Computed values

## ordered In0.5Al0.5Te [R-3m, #166]
GGA-PBEsol results
D(E) averaged from about 0.2 eV below to about 0.2 eV above E_F: 0.242 states/eV per atom
average Fermi velocity: 6.990 10⁵ m/s

## Pb2SnTiO6 [P4mm]
GGA-PBEsol results
elastic stiffness coefficient c13: 84.57 GPa
elastic stiffness coefficient c33: 131.0 GPa
elastic stiffness coefficient c44: 39.44 GPa
ν (Hill average): 0.306
polycrystalline P-wave velocity: 4.778 km s⁻¹
v_t (polycrystal): 2.526 km s⁻¹